DFT results

* AuGa₄La₂Pt₃ (P-4m2): r²SCAN width of hyperbolic range 0.00 eV, mean interband ε2 from 800 to 2500 nm 43
* NiAu3Bi8 (R-3): r²SCAN+rVV10 width of hyperbolic range 0.00 eV, mean interband ε2 from 800 to 2500 nm 56